First-principles data

1. SnGe (space group P63mc, #186): PBEsol enthalpy of mixing ΔH_mix with respect to pure P63/mmc germanium and P63/mmc tin 29.38 meV per atom